Formula; Case; Functional; Remark; Shortest Ga–O bond [Å]; Longest Ga–O bond [Å]
amorphous InGaZnO4 with 6.9 OH groups/nm²; "surface Ga atom (bonded to 5 O; 4.4 Å below the adsorbate-free surface's top heavy atom) beside intact adsorbed Pt(MeCp)Me3, coverage 0.86 per nm²"; r2SCAN+rVV10; "one small patch, and a learned potential made the glass; the surface is metastable, as it has a lower form; partly dissociated, with a bond stretched by over 18%; a bond of the surface opens"; 1.86; 2.02